[TASK] a-La₂O₃/a-SiO₂ interface with a nearby oxygen vacancy, 0.1 Å into the amorphous SiO2 from interface 2, at a site bonded to 2 La + 1 Si (remark: one site in one model; a metastable level in HSE06; a nearby site is lower; a lower state of another sort isn't counted; includes a wider rearrangement of the stack; not converged with the cell's size; the same calculation in HSE06 missed its lab check): (+2/+1) charge transition level above the VBM of amorphous La₂O₃ = 3.17 eV